SnBi2Te4 (I-4m2), at 4 GPa by PBE -> cell volume per atom 33 Å3/atom
La5YO9 (R3), +2.4% biaxial strain in the (0001) plane by HSE06@PBE -> theoretical bandgap 5.4 eV
MnP-type palladium monogermanide by PW91 -> DOS within ~0.2 eV of EF 0.279 states/eV per atom
Zr2VMo3 (P63/mmc) by PBE -> total magnetic moment per atom 0.0 Bohr magnetons per atom
ordered W0.25Mo0.75N (C2/m, monoclinic) by r²SCAN -> cell volume per atom 10 Å3/atom
ruthenium boride Ru2B3 (P63/mmc, hexagonal), -1% (0001) biaxial strain by LDA -> DOS within ~0.2 eV of EF 0.206 states/eV per atom, E(ε) − E(0) 3.938 meV/atom, avg. in-plane stress (+ = tension) -6.940 GPa
Pt3SnS2Se6, 2D form, -0.8% uniaxial strain along the shortest lattice vector by RPBE -> electron affinity χ 4.3 eV
GaBN2 (R3m, rhombohedral), at 10 GPa by r²SCAN (remark: without LO-TO splitting) -> highest Γ-point phonon frequency 1109 cm⁻¹
ordered Sr0.5Ca0.5F2 (Imma, orthorhombic) by PBEsol -> energy relative to the R-3m ordering 0.521 meV/atom
GeSi2O6 (C2), +3% shear strain between [100] and [010] by HSE06@PBE -> theoretical bandgap 6.5 eV
intermetallic Ir2GaBi (P-6m2, hexagonal) by PET-OMAD-S (machine-learned potential) (remark: without LO-TO splitting) -> highest Γ-point phonon frequency 175 cm⁻¹
intermetallic Pt3Zn (Pm-3m, cubic), using the Pt3Sn cell parameters by PBEsol -> K0 138 GPa
ZrS2 (zirconium disulfide), 2D form, using the TiS2 cell parameters by LDA -> lowest q = 0 optical phonon frequency ν_opt (minus sign if imaginary) 158.8 cm⁻¹
indium lithium oxide In3Li5O4 (C2/m, monoclinic) by PBE -> mass density 4.386 g cm⁻³, nearest-neighbor distance averaged over all atoms 2.013 Å, unit-cell parameter a 8.445 Å, unit-cell parameter b 6.695 Å, c lattice constant 6.087 Å, β (conventional cell) 102.9 deg
intermetallic AgCuNiBi (F-43m, cubic) by PET-OMat-S (machine-learned potential) -> lowest q = 0 optical phonon frequency ν_opt (minus sign if imaginary) 80.51 cm⁻¹
Mo3Ti3C2N4 (P-3m1, trigonal) by PBEsol -> cell volume per atom 10 Å3/atom
half-Heusler TaFeSb (F-43m) by LDA -> cell volume per atom 17 Å3/atom
Sn2CGe (P-6m2) by r2SCAN+rVV10 (remark: doubtful) -> avg. Fermi velocity vF 4.875 10⁵ m/s
CsY2CuS4 (Cmcm) by r2SCAN+rVV10 (remark: doubtful) -> mh* (harmonic average over directions) 0.772 m0
HfGeSi2O8 (Pm, monoclinic) by PBE (remark: doubtful: it includes the strain energy of another functional's geometry) -> formation energy from the elements -2.4 eV per atom
intermetallic Mn2AuGa (P4/mmm, tetragonal) by MACE-MPA-0 (machine-learned potential) -> formation energy from the elements -0.1 eV per atom
InGaPSb (Cm) by PET-MAD-S 1.6 (machine-learned potential) (remark: doubtful: it includes the strain energy of another functional's geometry) -> formation energy from the elements -0.2 eV per atom
Pt8GeSi7 (Cm) by PBE (remark: doubtful: it includes the strain energy of another functional's geometry) -> formation energy from the elements -0.6 eV per atom
ordered Ta0.5Nb0.5C (P-6m2, hexagonal) by PET-OMAD-S (machine-learned potential) -> formation energy from the elements -0.4 eV per atom